* TaFe2 (P63/mmc), double counting: fixed, kelvin: 600: r2SCAN+DMFT at 600 K with a fixed double counting smaller of the magnetic-ion shares of the valence and conduction band edge states in DMFT, taken as 0 when no gap exists or a wide band sets it 0.00 %
* CsMoO2F3(101) (Imma, #74): r2SCAN+rVV10 (remark: perhaps lowered by a distortion) γ_surf 0.32 J m-2
* Bi4SeS5 (P21/m): r2SCAN+rVV10 rigidity modulus 19 GPa, Young's modulus E 48 GPa
* SnNb2O6 (tin niobate) (C2/c, #15): an optimally tuned hybrid (PBE-based) optimally tuned αSR 39.5 %, spread of the Wannier function used for tuning 2.31 Å²